crystal & space group & system & method & result \\
\hline
TaWCo4 & P-3m1 & (10-10) surface, 4.0 Å film & PBEsol+SOC & density of states within about 0.2 eV of the Fermi level 1.282 states/eV per atom; largest spin moment on one atom 0.910 μB; largest orbital moment on one atom, in size 0.050 μB \\
AgP$_2$F$_{12}$ & P$\bar{1}$, #2 & free-standing 2D crystal, 2 ML & vdW-DF3-opt2 & computed band gap 0.00 eV \\